Within DFT (LDA), monoclinic TiGa2AlP4 [Pm] (on the lattice of InGa2AlP4) is found to have a near-Fermi-level density of states (DOS, window half-width ≈ 0.2 eV) of 0.505 states/eV per atom and a maximum site-projected spin moment of 0.000 μ_B.